Computed values

When tetragonal Au₂Zn₂Sn in No. 127 is calculated with DFT (r2SCAN), the energy of formation is -0.10 eV/atom.